Lu8Ca3SrO16 in Pmn2_1, #31, site: Ca1 by r2SCAN+U, at the excited state's structure -> Ce³⁺ 5d-to-CB energy separation ΔE 0.92 eV
NbTaHf2C4 in R-3m, #166 by r2SCAN -> V/N 11.8 Å³/atom
PdSrBN in P4/nmm, #129 by r2SCAN -> formation energy -0.99 eV atom⁻¹
CuNbSi in P-62m, #189 by r2SCAN -> formation energy -0.40 eV atom⁻¹
OsErHoB6 in Pbam, #55, (010) slab by r2SCAN+rVV10 -> surface energy σ 3.06 J/m2
Mg2SiTe4 in I-4 by r2SCAN+rVV10 -> density ρ 4.33 g/cc, energy above the convex hull of competing phases 44 meV atom⁻¹, cohesive energy (E_coh) 3.22 eV atom⁻¹
Ir10Co8Mn2B in P6_3/mmc, #194, (0001) slab by r2SCAN -> surface energy σ 1.83 J/m2
GaMgOSCl in P-3m1, #164 by r2SCAN+rVV10 -> density ρ 3.33 g/cc, energy above the convex hull of competing phases 76 meV atom⁻¹, cohesive energy (E_coh) 4.24 eV atom⁻¹
SnW13V3As in I4mm, #107 by PBEsol -> area-averaged γ of the equilibrium crystal shape (ECS) 1.09 J/m2, fraction of the Wulff shape covered by the predominant {hkl} family 76 %, flatness of the crystal's equilibrium form 6.06, elongation of the crystal's equilibrium form 1, equilibrium crystal shape (ECS) sphericity Ψ 0.56, nanoparticle formation energy (size 5 nm) 0.179 eV atom⁻¹
Be11Hf5La2Na2 in R-3m, #166 by r2SCAN+rVV10 -> density ρ 6.14 g/cc, cohesive energy (E_coh) 4.47 eV atom⁻¹
Al2Ga4Cu6Hf in Immm, #71, (101) slab by r2SCAN (remark: on the first side of (101), with the saddle 0.18 eV below the gas) -> r2SCAN NH3(g) dissociative chemisorption barrier 0.00 eV
Nb8La3O24 in C2/m, #12, (10-1) slab by r2SCAN -> surface energy σ 1.04 J/m2
Mo4Nd2LiRbO16 in C2/c, #15, F incorporated on the O sublattice by the study of a defect in HSE06 (on r2SCAN's structures) (remark: 4f levels left out) -> HSE06 depth of the defect's deepest level from the nearer band edge 1.50 eV, HSE06 donor transition level of the dopant below the conduction-band minimum 1.50 eV
BiLa3Te3 in R3c, #161 by r2SCAN+rVV10 -> formation energy -1.74 eV atom⁻¹
MgZrF6 in R-3 by r2SCAN -> electronic part of the relative permittivity at the r²SCAN level 2.00
SiOS3 in P31 by HSE06 -> theoretical E_g^dir 3.79 eV